Computed values

am-InGaZnO4, O atom (neighbours Ga at 1.84 Å (which has 4 O), Zn at 1.86 Å (4 O), In at 2.21 Å (6 O); 2.34 Å from the defect) at an O vacancy holding one H (charge +1; as H on metal; the missing O was bonded to 1 In and 2 Ga; nearest metals Ga at 1.9 Å, Ga at 2.1 Å, In at 2.3 Å, Zn at 2.8 Å and Zn at 3.1 Å) by r2SCAN ΔSCF (remark: not checked against measurements; a learned potential made the glass; includes a lasting rearrangement of the glass; without the cell's charged background, about 0.2 eV higher per unit of positive charge) => O 1s XPS binding energy shift vs. the mean over O atoms in the defect-free film -0.04 eV